| crystal | symmetry | case | theory | remark | result |
|---|---|---|---|---|---|
| CaSi2 | R-3m | N substituting for Si in an off-center position, the 6c Si site whose nearest neighbor is Si at 2.43 Å | PBEsol + defect scattering theory | not checked against measurements; a host atom left its site as it relaxed | orientationally averaged specific residual resistivity (dilute limit) 25.3 μΩ cm per at.% |
| amorphous Ga-Zn-O with Ga:Zn = 1:5 | - | Zn atom (with a share of the trapped electrons; neighbours O at 1.95, 1.97 and 2.16 Å; nearest metal Zn at 2.55 Å; 1.59 Å from the defect) at an O vacancy (charge 0; the missing O was bonded to 4 Zn; nearest metals Zn at 1.6 Å, Zn at 1.7 Å, Zn at 1.7 Å, Zn at 1.9 Å and Zn at 3.7 Å) | DFT-r2SCAN | a learned potential made the glass | change in s-orbital occupation in the atomic sphere relative to the same atom in the defect-free structure 0.05 |
| gas-phase reaction [Ti(SMe)4]2 → 2 Ti(SMe)4 | - | - | PBE0-D3(BJ) | not checked against measurements | dissociation enthalpy at 298 K 147.7 kJ/mol; ΔS of reaction at T = 298 K and p = 1 bar 274 J/(mol K) |
| bare Pt(111) | - | reaction Hf(NEtMe)4 → C12H31HfN4* + H* (by C-H scission; Hf(NEtMe)4 = tetrakis(ethylmethylamido)hafnium), 1.07 nm² cell | rev-vdW-DF2//r2SCAN+rVV10 | r2SCAN+rVV10 missed its lab check on barriers; crowded by its periodic images; its electronic state is in doubt | activation barrier from the adsorbed state 0.70 eV; TS energy relative to separated reactants -2.70 eV |